DFT-r2SCAN predicts that an O atom (bonded to 1 In, 1 Ga and 2 Zn; 2.85 Å from the defect) at an O vacancy (charge 0; the missing O was bonded to 1 In, 1 Ga and 2 Zn; nearest metals Zn at 1.7 Å, Ga at 1.8 Å, Zn at 2.3 Å, In at 2.4 Å and Zn at 2.9 Å) in a-InGaZnO₄ cooled at a rate of 3 × 10¹² K/s (remark: not checked against measurements; a learned potential made the glass; with the core hole its sign may differ) has an O 1s XPS binding energy shift (initial-state approximation) referenced to the mean of all O sites in the defect-free film of 0.13 eV and a ΔEB(O 1s, initial state) with respect to the same site in the defect-free cell of 0.01 eV.